| Formula | Space group | Case | Theory | Remark | Result |
|---|---|---|---|---|---|
| Ti₉In₃O₂ | P3̄m1 | Nb incorporated on the Ti sublattice (Nb_Ti) (13-fold site), 1 in 18 | HSE06 | - | DOS near EF (about ±0.4 eV) 0.520 states/eV per atom |
| YFeIrSi₂ | I4̄m2 | - | HSE06 | - | DOS near EF (about ±0.4 eV) 0.298 states/eV per atom |
| VW4Si10 | Fmmm | neutral Si vacancy (next to 5 Si, 1 V and 4 W), 45-atom cell | HSE06 | - | DOS near EF (about ±0.4 eV) 0.270 states/eV per atom |
| 2H-NbSe₂ | - | - | LDA | - | DOS near EF (about ±0.4 eV) 0.738 states/eV per atom |
| SnGe6 | Imm2 | - | r²SCAN+rVV10 | - | DOS near EF (about ±0.4 eV) 0.034 states/eV per atom |
| Hf₂Zr₃C₅ | C2/m | O incorporated on the C sublattice (O_C) (next to 4 Hf and 2 Zr), 1 in 15 | HSE06 | - | DOS near EF (about ±0.4 eV) 0.114 states/eV per atom |
| Cr7Se8 | C2/m | Br substituting for Se (site 1 of 3), 1 in 16 | PBEsol | - | DOS near EF (about ±0.4 eV) 0.606 states/eV per atom; spin polarization near EF 5.01 %; total spin magnetic moment of the cell 7.361 μ_B; largest local magnetic moment (spin contribution) 3.084 μ_B |
| Ti₆CuAl | P6̄m2 | - | LDA | - | DOS near EF (about ±0.4 eV) 1.329 states/eV per atom |
| La₂Pt₃AgGe₄ | P4̄m2 | neutral Ge antisite on the Pt site (Ge_Pt) (5-fold site), 30-atom cell | r²SCAN+SOC | - | DOS near EF (about ±0.4 eV) 0.400 states/eV per atom |
| Ba₃EuTi₄O₁₀ | I4/mmm | - | PBEsol | - | DOS near EF (about ±0.4 eV) 0.683 states/eV per atom; spin polarization near EF 46.09 %; largest local magnetic moment (spin contribution) 6.717 μ_B; alloy formation enthalpy from the P4/mmm parent compounds Ba₂Ti₂O₅ and Eu₂Ti₂O₅ 21.38 meV atom⁻¹ |
| Fe₅Al₆ | C2/m | - | PBEsol | - | DOS near EF (about ±0.4 eV) 0.862 states/eV per atom; spin polarization near EF -41.36 %; largest local magnetic moment (spin contribution) 1.807 μ_B |
| WH | P3̄m1 | Ta incorporated on the W sublattice (Ta_W), 1 in 18 | r²SCAN+SOC | - | DOS near EF (about ±0.4 eV) 0.362 states/eV per atom |
| Ti₂PtPdGa₂ | P6̄m2 | Al incorporated on the Ga sublattice (Al_Ga) (next to 3 Pd, 2 Pt and 6 Ti), 1 in 12 | PBEsol | - | DOS near EF (about ±0.4 eV) 0.670 states/eV per atom |
| NiAlS₂ | I4̄2d | Pt incorporated on the Ni sublattice (Pt_Ni), 10% Pt | HSE06 | doubtful: it relaxed to a cell whose proportions differ from the given one's by over 8% | DOS near EF (about ±0.4 eV) 0.011 states/eV per atom; total spin magnetic moment of the cell 10 μ_B; largest local magnetic moment (spin contribution) 0.963 μ_B |
| Ti4AgC3 | P63/mmc | Cu substituting for Ag, 25% Cu | MGGAC | - | DOS near EF (about ±0.4 eV) 0.425 states/eV per atom |
| MgCu₆O₈ | Fm3̄m | - | LDA | - | DOS near EF (about ±0.4 eV) 0.456 states/eV per atom |
| ScAu₂Al | Fm3̄m | neutral vacancy on the Au sublattice (V_Au), 32-atom cell | r²SCAN+D3(BJ) | - | DOS near EF (about ±0.4 eV) 0.424 states/eV per atom |
| WVMo₂Se₈ | Cm | - | r²SCAN+D3(BJ) | - | DOS near EF (about ±0.4 eV) 0.343 states/eV per atom |
| Sc₂FePt | Fm3̄m | Ni incorporated on the Fe sublattice (Ni_Fe), 1 in 8 | r2SCAN | - | DOS near EF (about ±0.4 eV) 0.888 states/eV per atom; spin polarization near EF -44.88 % |
| Zr₂PdNiCu₂Ga₂ | P4̄m2 | neutral Ni antisite on the Ga site (Ni_Ga), 32-atom cell | r2SCAN | - | DOS near EF (about ±0.4 eV) 0.456 states/eV per atom |
| Ti2NbCu12 | I4/m | - | r2SCAN | - | DOS near EF (about ±0.4 eV) 0.542 states/eV per atom; alloy formation enthalpy from the I4/m parent compounds NbCu₄ and TiCu₄ 5.641 meV atom⁻¹ |
| Ru₄Pt | P6₃/mmc | - | r2SCAN | - | DOS near EF (about ±0.4 eV) 0.914 states/eV per atom |
| HfTiTe4 | P-3m1 | As substituting for Te (site 2 of 4), 1 in 24 | mBEEF | - | DOS near EF (about ±0.4 eV) 0.320 states/eV per atom |
| Ti4Ni5Ag3Al4 | P-43m | - | r²SCAN+rVV10 | - | DOS near EF (about ±0.4 eV) 0.576 states/eV per atom |